PET-OMAD-S (machine-learned potential) run on MoIr3 [P63/mmc], (0001) surface, 6.6 Å film finished: specific surface energy = 2.8 J m-2
GGA-PBEsol run on Cr3Fe (0001) surface [R-3m], 5.6 Å thick film (remark: doubtful) finished: specific surface energy = 3.5 J m-2
DFT-LDA run on Ti3SiO (110) surface [Cmcm], 9.0 Å thick film (remark: doubtful: it includes the strain energy of another functional's geometry) finished: specific surface energy = 2.6 J m-2
HSE06 hybrid DFT run on PtAg (10-11) surface [R-3m], 9.6 Å thick film (remark: doubtful: it includes the strain energy of another functional's geometry) finished: specific surface energy = 1.2 J m-2
GGA-PBEsol run on HfNb2CN2 (110) surface [I4mm], 11.1 Å thick film finished: specific surface energy = 1.6 J m-2
HSE06 hybrid DFT run on Mn2ZrWO8 (010) surface [Cmmm], 7.0 Å thick film (remark: not the ground state) finished: specific surface energy = 0.2 J m-2
MACE-MPA-0 (machine-learned potential) run on Ti5Te4 (110) surface [I4/m], 14.3 Å thick film finished: specific surface energy = 0.4 J m-2
r²SCAN+D3(BJ)-ATM run on CaScHf2N4 [Imma], (110) surface, 11.4 Å film finished: specific surface energy = 1.5 J m-2
r²SCAN+SOC run on TaNb7 [I4/mmm], (100) surface, 11.6 Å film (remark: doubtful: it includes the strain energy of another functional's geometry) finished: specific surface energy = 2.3 J m-2
GGA-PBEsol run on Li2PbGeS3Se (010) surface [Cm], 18.4 Å thick film finished: specific surface energy = 0.4 J m-2
r2SCAN meta-GGA run on Zr4C2TeSe (11-20) surface [P-6m2], 8.7 Å thick film finished: specific surface energy = 1.8 J m-2
GGA-PBEsol run on Ga3Al2P3Sb2 (11-20) surface [R3m], 4.0 Å thick film finished: specific surface energy = 0.5 J m-2
PET-OMat-S (machine-learned potential) run on K2Ni3Se4 (010) surface [Fddd], 5.2 Å thick film finished: specific surface energy = 0.6 J m-2
HSE12s run on SrMgAgAl2 [Imm2], (010) surface, 6.8 Å film (remark: doubtful: it includes the strain energy of another functional's geometry) finished: specific surface energy = 0.9 J m-2
SCAN run on SrGeV2O8 (110) surface [C2/m], 9.2 Å thick film (remark: doubtful: it includes the strain energy of another functional's geometry) finished: specific surface energy = 0.9 J m-2
SOGGA run on InGaPSb (100) surface [Pmm2], 6.3 Å thick film (remark: doubtful: it includes the strain energy of another functional's geometry) finished: specific surface energy = 0.6 J m-2